Q: What does ωB97M-V//ωB97X-D3(BJ) give for gaseous AlH2(tBu) (name: (tert-butyl)dihydridoaluminium)?
A: The C 2p character of the orbital vacated on vertical ionization is 55 %, the H 1s character of the orbital vacated on vertical ionization is 27 %, the Al 3p character of the orbital vacated on vertical ionization is 13 % and the rms radius of the hole orbital for vertical ionization is 1.9 Å.

Q: What does ωB97M-V//ωB97X-D3(BJ) give for gaseous CuCp(OH) (name: (cyclopentadienyl)(hydroxo)copper)?
A: The C 2p character of the orbital vacated on vertical ionization is 79 %, the Cu 3d character of the orbital vacated on vertical ionization is 18 % and the rms radius of the hole orbital for vertical ionization is 1.8 Å.

Task: estimate the ωB97M-V//ωB97X-D3(BJ) result for gaseous Mg(tBu)Cl (name: (tert-butyl)chloromagnesium).
Answer: C 2p character of the orbital vacated on vertical ionization 60 %, H 1s character of the orbital vacated on vertical ionization 19 %, Mg 3s character of the orbital vacated on vertical ionization 10 %, Cl 3p character of the orbital vacated on vertical ionization 4 % and rms radius of the hole orbital for vertical ionization 1.8 Å

Task: estimate the ωB97M-V//ωB97X-D3(BJ) result for gaseous ZnMe2(NMe3) (name: dimethyl(trimethylamine)zinc).
Answer: C 2p character of the orbital vacated on vertical ionization 85 %, C 2s character of the orbital vacated on vertical ionization 7 %, contribution from outside the free atoms' occupied shells to the orbital emptied by vertical ionisation 5 % and rms radius of the hole orbital for vertical ionization 2.0 Å

Q: What does ωB97M-V//ωB97X-D3(BJ) give for gaseous ScCp3 (name: tris(cyclopentadienyl)scandium)?
A: The C 2p character of the orbital vacated on vertical ionization is 98 % and the rms radius of the hole orbital for vertical ionization is 2.8 Å.

Q: What does ωB97M-V//ωB97X-D3(BJ) give for gaseous MeCp (name: methylcyclopentadienyl radical) (remark: spin-contaminated)?
A: The C 2p character of the orbital vacated on vertical ionization is 96 % and the rms radius of the hole orbital for vertical ionization is 1.7 Å.

Q: What does ωB97M-V//ωB97X-D3(BJ) give for gaseous TMDSO (name: 1,1,3,3-tetramethyldisiloxane)?
A: The C 2p character of the orbital vacated on vertical ionization is 37 %, the O 2p character of the orbital vacated on vertical ionization is 34 %, the H 1s character of the orbital vacated on vertical ionization is 17 %, the Si 3p character of the orbital vacated on vertical ionization is 5 % and the rms radius of the hole orbital for vertical ionization is 2.3 Å.

Task: estimate the ωB97M-V//ωB97X-D3(BJ) result for gaseous SiCpF3 (name: (cyclopentadienyl)trifluorosilane).
Answer: C 2p character of the orbital vacated on vertical ionization 98 % and rms radius of the hole orbital for vertical ionization 1.7 Å

Task: estimate the ωB97M-V//ωB97X-D3(BJ) result for gaseous NiCp(OH) (name: (cyclopentadienyl)(hydroxo)nickel) (remark: spin-contaminated).
Answer: C 2p character of the orbital vacated on vertical ionization 78 %, Ni 3d character of the orbital vacated on vertical ionization 14 %, O 2p character of the orbital vacated on vertical ionization 6 % and rms radius of the hole orbital for vertical ionization 1.8 Å

Q: What does ωB97M-V//ωB97X-D3(BJ) give for gaseous Rh(EtCp)(CO)2 (name: dicarbonyl(ethylcyclopentadienyl)rhodium)?
A: The C 2p character of the orbital vacated on vertical ionization is 60 %, the Rh 4d character of the orbital vacated on vertical ionization is 28 %, the O 2p character of the orbital vacated on vertical ionization is 9 % and the rms radius of the hole orbital for vertical ionization is 2.1 Å.

Task: estimate the ωB97M-V//ωB97X-D3(BJ) result for gaseous CH3CF=CH2 (name: 2-fluoropropene).
Answer: C 2p character of the orbital vacated on vertical ionization 81 %, F 2p character of the orbital vacated on vertical ionization 11 %, H 1s character of the orbital vacated on vertical ionization 5 % and rms radius of the hole orbital for vertical ionization 1.4 Å

Q: What does ωB97M-V//ωB97X-D3(BJ) give for gaseous CFBrI (name: bromofluoroiodomethyl radical)?
A: The C 2p character of the orbital vacated on vertical ionization is 44 %, the I 5p character of the orbital vacated on vertical ionization is 20 %, the Br 4p character of the orbital vacated on vertical ionization is 17 %, the F 2p character of the orbital vacated on vertical ionization is 8 %, the C 2s character of the orbital vacated on vertical ionization is 7 % and the rms radius of the hole orbital for vertical ionization is 1.8 Å.